Computed values

| Crystal | Case | Functional | Remark | Result |
|---|---|---|---|---|
| methylated a-SiO<sub>2</sub> (SiOCH model) with 2.8 Si-CH<sub>3</sub> and 1.4 OH per nm² | reaction O-H* + TiI4 → O-TiI3* + HI at a full inhibitor layer of (dimethylamino)trimethylsilane (bound by SiMe3(NMe2) + H* → SiC3H9* + C2H7N; 0.7 per nm²), in-plane cell area 1.45 nm², pressure of the gas 10 Pa | transition-state theory on HSE06-D3(BJ)//r2SCAN+rVV10 | not checked against measurements; one patch of a glass that a learned potential made; the slab may have a lower form; with estimated vibrations | log10 of net reaction events per site per second at 250 °C, disregarding competing reactions -1.8; log10 of net reaction events per site per second at 400 °C, disregarding competing reactions -1.5; log10 of net reaction events per site per second at 550 °C, disregarding competing reactions -1.3 |
| bare Cu(110) | reaction [C5H14NSi]* + HfCl4 → Cl* + [C5H14NSi]HfCl3* at a full inhibitor layer of (dimethylamino)trimethylsilane (bound by SiMe3(NMe2) → SiC5H14N* + ½ H2; 1.9 per nm²), 1.08 nm² cell, gas at 10 Pa | transition-state theory on rev-vdW-DF2//r2SCAN+rVV10 | not checked against measurements; from a constrained structure, not a true saddle; the product can fall back, so it assumes a further step that takes 1 s; the top may be a constrained point on the way into the layer; with estimated vibrations | log10 of net reaction events per site per second at 150 °C, disregarding competing reactions -3.1; log10 of net reaction events per site per second at 250 °C, disregarding competing reactions -4.9; log10 of net reaction events per site per second at 350 °C, disregarding competing reactions -6.0 |
| clean W(110) | reaction TaCl5 → TaCl4* + Cl* at a full inhibitor layer of butanethiol (bound by BuSH → C4H9S* + ½ H2; 6.1 per nm²), in-plane cell area 1.48 nm², pressure of the gas 10 Pa | transition-state theory on r2SCAN+rVV10 | not checked against measurements; a higher saddle may lie on the way; an unconfirmed saddle; the inhibitors move aside, over an unknown barrier; the product can fall back, so it assumes a further step that takes 1 s; with estimated vibrations | log10 of net reaction events per site per second at 250 °C, disregarding competing reactions -30.2; log10 of net reaction events per site per second at 400 °C, disregarding competing reactions -26.6; log10 of net reaction events per site per second at 550 °C, disregarding competing reactions -24.3 |
| OH-terminated a-MoO<sub>3</sub> (4.1 OH/nm²) as a model for molybdenum native oxide | reaction O-H* + Ru(tmm)(CO)3 → O-Ru(CO)3(tmm·H)* (Ru(tmm)(CO)3 = tricarbonyl(trimethylenemethane)ruthenium) at a full inhibitor layer of pyridine (bound by pyridine → C5H4N* + H*; 2.0 per nm²), in-plane cell area 1.46 nm², pressure of the gas 10 Pa | transition-state theory on optB88-vdW//r2SCAN+rVV10 | not checked against measurements; a structure isn't fully relaxed; from a constrained structure, not a true saddle; its electronic state is in doubt; one patch of a glass that a learned potential made; the product can fall back, so it assumes a further step that takes 1 s; with estimated vibrations | log10 of net reaction events per site per second at 150 °C, disregarding competing reactions -2.0; log10 of net reaction events per site per second at 250 °C, disregarding competing reactions -4.2; log10 of net reaction events per site per second at 350 °C, disregarding competing reactions -5.6 |
| bare Ru(0001) | reaction [C4H10Si]* + Ru(tmm)(CO)3 → [C4H10Si]Ru(tmm)(CO)2* + CO (Ru(tmm)(CO)3 = tricarbonyl(trimethylenemethane)ruthenium) at a full inhibitor layer of butylsilane (bound by SiH3(nBu) → SiC4H10* + H2; 6.3 per nm²), less one molecule per cell,, 1.57 nm² cell, gas at 10 Pa | transition-state theory on optB88-vdW//r2SCAN+rVV10 | not checked against measurements; a structure isn't fully relaxed; from a constrained structure, not a true saddle; the final products' energy is unknown; the reference layer relaxed to a lower form; with estimated vibrations | log10 of net reaction events per site per second at 150 °C, disregarding competing reactions -75.9; log10 of net reaction events per site per second at 250 °C, disregarding competing reactions -61.6; log10 of net reaction events per site per second at 350 °C, disregarding competing reactions -51.9 |
| clean TiN(100) | reaction GaMe3 → GaMe2* + Me* (GaMe3 = trimethylgallium) at a full inhibitor layer of butanethiol (bound by BuSH → C4H9S* + ½ H2; 5.6 per nm²), in-plane cell area 1.78 nm², pressure of the gas 10 Pa | transition-state theory on optB88-vdW//r2SCAN+rVV10 | not checked against measurements; from a constrained structure, not a true saddle; its electronic state is in doubt; the final products' energy is unknown; the inhibitors move aside, over an unknown barrier; the reference layer relaxed to a lower form; with estimated vibrations | log10 of net reaction events per site per second at 150 °C, disregarding competing reactions -41.4; log10 of net reaction events per site per second at 250 °C, disregarding competing reactions -33.8; log10 of net reaction events per site per second at 350 °C, disregarding competing reactions -28.5 |
| amorphous WO3 with 4.1 OH per nm² (a model of tungsten's native oxide), carrying the product of O-H* + RuCpEt(CO)2 → O-Ru(C5H5)(CO)2* + C2H6 | reaction Ru(C5H5)(CO)2* + H2 → RuH(CO)2* + CpH, in-plane cell area 1.46 nm², pressure of the gas 10 Pa | transition-state theory on r2SCAN+rVV10 | not checked against measurements; a lower path may exist; one patch of a glass that a learned potential made; other bonds change too; the precursor's own reaction is doubtful | log10 of net reaction events per site per second at 150 °C, disregarding competing reactions -17.4; log10 of net reaction events per site per second at 250 °C, disregarding competing reactions -13.1; log10 of net reaction events per site per second at 350 °C, disregarding competing reactions -10.2; log10 of net reaction events per site per second at 450 °C, disregarding competing reactions -8.0 |
| clean Mo(110) | reaction MoF6 → MoF4* + F* + F* at a full inhibitor layer of trimethoxy(propyl)silane (bound by Si(nPr)(OMe)3 → SiC5H13O2* + CH2O* + ½ H2; 2.0 per nm²), in-plane cell area 1.54 nm², pressure of the gas 10 Pa | transition-state theory on rev-vdW-DF2//r2SCAN+rVV10 | not checked against measurements; from a constrained structure, not a true saddle; the adsorbed precursor is ionized, so this holds only at about one per cell; the inhibitors move aside, over an unknown barrier; the rate leaves out the wait in a deeper state, so may be far too fast; the top may be a constrained point on the way into the layer; with estimated vibrations | log10 of net reaction events per site per second at 250 °C, disregarding competing reactions 4.2; log10 of net reaction events per site per second at 400 °C, disregarding competing reactions 4.1; log10 of net reaction events per site per second at 550 °C, disregarding competing reactions 3.8 |
| clean Pt(111) | reaction Hf(NMe2)4 → C8H23HfN4* + H* (by C-H scission; Hf(NMe2)4 = tetrakis(dimethylamido)hafnium) at a full inhibitor layer of butylphosphonic acid (bound by BuPO3H2 → PC4H10O3* + ½ H2; 4.8 per nm²), in-plane cell area 1.67 nm², pressure of the gas 10 Pa | transition-state theory on r2SCAN+rVV10 | not checked against measurements; from a constrained structure, not a true saddle; its electronic state is in doubt; other bonds change too; the final products' energy is unknown; with estimated vibrations | log10 of net reaction events per site per second at 150 °C, disregarding competing reactions -62.9; log10 of net reaction events per site per second at 250 °C, disregarding competing reactions -52.0; log10 of net reaction events per site per second at 350 °C, disregarding competing reactions -44.6 |
| Si(100)-(2×1), with one H on each dimer atom, carrying the product of Mo(cht)(CO)3 → Mo(cht)(CO)2* + CO | reaction Mo(cht)(CO)2* + H2 → Mo(cht)(CO)(H2)* + CO, in-plane cell area 1.18 nm², pressure of the gas 10 Pa | transition-state theory on optB88-vdW//r2SCAN+rVV10 | not checked against measurements; the saddle may be that of another motion; with estimated vibrations | log10 of net reaction events per site per second at 150 °C, disregarding competing reactions -16.0; log10 of net reaction events per site per second at 250 °C, disregarding competing reactions -11.9; log10 of net reaction events per site per second at 350 °C, disregarding competing reactions -9.1; log10 of net reaction events per site per second at 450 °C, disregarding competing reactions -7.0 |
| hydroxylated hexagonal La<sub>2</sub>O<sub>3</sub>(0001) (10.0 OH/nm²) | reaction [C4H9S]* + Ru(tmm)(CO)3 → [C4H9S]Ru(tmm)(CO)2* + CO (Ru(tmm)(CO)3 = tricarbonyl(trimethylenemethane)ruthenium) at a full inhibitor layer of butanethiol (bound by BuSH + OH* → C4H9S* + H2O; 5.8 per nm²), less one molecule per cell,, in-plane cell area 1.20 nm², pressure of the gas 10 Pa | transition-state theory on rev-vdW-DF2//r2SCAN+rVV10 | not checked against measurements; a higher saddle may lie on the way; a spectator ligand has slipped on or left its metal; an unconfirmed saddle; other bonds change too; the slab has a lower form; the surface has many forms, and lower ones may exist; with estimated vibrations | log10 of net reaction events per site per second at 150 °C, disregarding competing reactions -36.8; log10 of net reaction events per site per second at 250 °C, disregarding competing reactions -30.0; log10 of net reaction events per site per second at 350 °C, disregarding competing reactions -25.4 |
| clean Rh(111) | reaction MoO2Cl2 → MoOCl2* + O* at a full inhibitor layer of butanethiol (bound by BuSH → C4H9S* + ½ H2; 7.0 per nm²), less one molecule per cell,, in-plane cell area 0.99 nm², pressure of the gas 10 Pa | transition-state theory on rev-vdW-DF2//r2SCAN+rVV10 | not checked against measurements; an unconfirmed saddle; its electronic state is in doubt; r2SCAN+rVV10's magnetism here may be an artefact; the product can fall back, so it assumes a further step that takes 1 s; the reference layer relaxed to a lower form; with estimated vibrations | log10 of net reaction events per site per second at 250 °C, disregarding competing reactions -23.5; log10 of net reaction events per site per second at 400 °C, disregarding competing reactions -21.2; log10 of net reaction events per site per second at 550 °C, disregarding competing reactions -19.7 |
| wz-CoO(0001) with 5.7 bridging OH nm⁻², as a model of the native oxide on cobalt | reaction O-[C6H11]* + Ru(EtCp)2 → O-Ru(EtCp)* + [C6H11]EtCp* (Ru(EtCp)2 = bis(ethylcyclopentadienyl)ruthenium) at a full inhibitor layer of 3-hexyne (bound by hexyne + H* → C6H11*; 2.8 per nm²), less one molecule per cell,, in-plane cell area 1.40 nm², pressure of the gas 10 Pa | transition-state theory on rev-vdW-DF2//r2SCAN+rVV10 | not checked against measurements; a higher saddle may lie on the way; an unconfirmed saddle; the product can fall back, so it assumes a further step that takes 1 s; this method nearly closes the oxide's gap; with estimated vibrations | log10 of net reaction events per site per second at 150 °C, disregarding competing reactions -29.7; log10 of net reaction events per site per second at 250 °C, disregarding competing reactions -26.4; log10 of net reaction events per site per second at 350 °C, disregarding competing reactions -24.6 |
| clean C54-TiSi<sub>2</sub>(001) | reaction C5H7O2* + H2 → Hacac + H* at a full inhibitor layer of acetylacetone (enol) (bound by Hacac → C5H7O2* + H*; 2.6 per nm²), in-plane cell area 1.57 nm², pressure of the gas 10 Pa | transition-state theory on r2SCAN+rVV10 | this method missed its lab check on layers' densities and losses; from a constrained structure, not a true saddle; the slab has a lower form; with estimated vibrations | log10 of net reaction events per site per second at 150 °C, disregarding competing reactions -21.8; log10 of net reaction events per site per second at 250 °C, disregarding competing reactions -16.2; log10 of net reaction events per site per second at 350 °C, disregarding competing reactions -12.4; log10 of net reaction events per site per second at 450 °C, disregarding competing reactions -9.7 |
| clean Ir(111) | reaction Ru(EtCp)2 → Ru(EtCp)* + EtCp* (Ru(EtCp)2 = bis(ethylcyclopentadienyl)ruthenium) at a full inhibitor layer of aniline (bound by aniline → aniline*; 1.3 per nm²), in-plane cell area 1.59 nm², pressure of the gas 10 Pa | transition-state theory on rev-vdW-DF2//r2SCAN+rVV10 | not checked against measurements; from a constrained structure, not a true saddle; the product can fall back, so it assumes a further step that takes 1 s; the top may be a constrained point on the way into the layer; with estimated vibrations | log10 of net reaction events per site per second at 150 °C, disregarding competing reactions 2.3; log10 of net reaction events per site per second at 250 °C, disregarding competing reactions 1.1; log10 of net reaction events per site per second at 350 °C, disregarding competing reactions -1.2 |
| non-crystalline Al<sub>2</sub>O<sub>3</sub> with 7.2 surface OH groups per square nanometer | reaction O-H* + MoO2Cl2 → O-MoO2Cl* + HCl at a full inhibitor layer of butylsilane (bound by SiH3(nBu) + H* → SiC4H11* + H2; 2.7 per nm²), less one molecule per cell,, in-plane cell area 1.11 nm², pressure of the gas 10 Pa | transition-state theory on r2SCAN+rVV10 | not checked against measurements; a higher saddle may lie on the way; an unconfirmed saddle; one patch of a glass that a learned potential made; the separated products may be too high; the slab has a lower form; with estimated vibrations | log10 of net reaction events per site per second at 250 °C, disregarding competing reactions 2.7; log10 of net reaction events per site per second at 400 °C, disregarding competing reactions 1.9; log10 of net reaction events per site per second at 550 °C, disregarding competing reactions 1.4 |
| non-crystalline HfO<sub>2</sub> with 6.7 surface OH groups per square nanometer | reaction O-H* + HfCp(NMe2)3 → O-Hf(C5H5)(NMe2)2* + HNMe2 (HfCp(NMe2)3 = (cyclopentadienyl)tris(dimethylamido)hafnium) at a full inhibitor layer of 1,2,4-triazole (bound by triazole + OH* → C2H2N3* + H2O; 4.2 per nm²), in-plane cell area 1.19 nm², pressure of the gas 10 Pa | transition-state theory on r2SCAN+rVV10 | not checked against measurements; a surface atom is drawn up, over an unknown barrier; from a constrained structure, not a true saddle; one patch of a glass that a learned potential made; with estimated vibrations | log10 of net reaction events per site per second at 150 °C, disregarding competing reactions -26.6; log10 of net reaction events per site per second at 250 °C, disregarding competing reactions -22.9; log10 of net reaction events per site per second at 350 °C, disregarding competing reactions -20.4 |
| pristine NiSi(010) in the Pnma setting, where b is the smallest lattice parameter | reaction MoO2Cl2 → MoOCl2* + O*, in-plane cell area 1.13 nm², pressure of the gas 10 Pa | transition-state theory on rev-vdW-DF2//r2SCAN+rVV10 | this method missed its lab check on sticking probabilities; a structure isn't fully relaxed; includes a rearrangement of the surface; other bonds change too; the adsorbed molecule has a nearly broken bond; the product can fall back, so it assumes a further step that takes 1 s; the slab has a lower form | log10 of net reaction events per site per second at 150 °C, disregarding competing reactions -13.4; log10 of net reaction events per site per second at 250 °C, disregarding competing reactions -11.0; log10 of net reaction events per site per second at 350 °C, disregarding competing reactions -9.4; log10 of net reaction events per site per second at 450 °C, disregarding competing reactions -8.2 |
| hydroxylated monoclinic ZrO2(-111), with 4.5 bridging OH per nm², carrying the product of O-H* + MoCp2H2 → O-MoH2(C5H5)* + CpH | reaction MoH2(C5H5)* + H2 → MoH3* + CpH, in-plane cell area 1.33 nm², pressure of the gas 10 Pa | transition-state theory on rev-vdW-DF2//r2SCAN+rVV10 | not checked against measurements; the saddle covers only part of the step | log10 of net reaction events per site per second at 150 °C, disregarding competing reactions -12.6; log10 of net reaction events per site per second at 250 °C, disregarding competing reactions -8.8; log10 of net reaction events per site per second at 350 °C, disregarding competing reactions -6.2; log10 of net reaction events per site per second at 450 °C, disregarding competing reactions -4.4 |
| hydroxylated rutile SnO<sub>2</sub>(110), with 4.7 terminal OH and 4.7 bridging OH per nm² | reaction O-H* + MoCl5 → O-MoCl4* + HCl at a full inhibitor layer of (dimethylamino)trimethylsilane (bound by SiMe3(NMe2) + H* → SiC3H9* + C2H7N; 2.3 per nm²), less one molecule per cell,, in-plane cell area 1.29 nm², pressure of the gas 10 Pa | transition-state theory on HSE06-D3(BJ)//r2SCAN+rVV10 | not checked against measurements; sensitive to the slab's thickness; with estimated vibrations | log10 of net reaction events per site per second at 250 °C, disregarding competing reactions 4.1; log10 of net reaction events per site per second at 400 °C, disregarding competing reactions 4.1; log10 of net reaction events per site per second at 550 °C, disregarding competing reactions 3.8 |
| Ge(100)-(2×1) with H-Ge-Ge-H surface dimers (one H per dimer atom) | reaction Ge-H* + Si2H6 → Ge-SiH2(SiH3)* + H2, in-plane cell area 1.28 nm², pressure of the gas 10 Pa | transition-state theory on optB88-vdW//r2SCAN+rVV10 | r2SCAN+rVV10 missed its lab check on sticking probabilities; other bonds change too | log10 of net reaction events per site per second at 150 °C, disregarding competing reactions -11.9; log10 of net reaction events per site per second at 250 °C, disregarding competing reactions -9.3; log10 of net reaction events per site per second at 350 °C, disregarding competing reactions -7.5; log10 of net reaction events per site per second at 450 °C, disregarding competing reactions -6.2 |
| bare cubic TaN(100), distorted | reaction SiMe2(NMe2)2 → C6H17N2Si* + H* (by C-H scission, with the H going to the surface's N; SiMe2(NMe2)2 = bis(dimethylamino)dimethylsilane), 1.54 nm² cell, gas at 10 Pa | transition-state theory on rev-vdW-DF2//r2SCAN+rVV10 | this method missed its lab check on sticking probabilities; a structure isn't fully relaxed; its electronic state is in doubt; the ideal slab's distortion is peculiar to this cell; the product can fall back, so it assumes a further step that takes 1 s; with estimated vibrations | log10 of net reaction events per site per second at 150 °C, disregarding competing reactions -2.6; log10 of net reaction events per site per second at 250 °C, disregarding competing reactions -1.9; log10 of net reaction events per site per second at 350 °C, disregarding competing reactions -3.4; log10 of net reaction events per site per second at 450 °C, disregarding competing reactions -5.2 |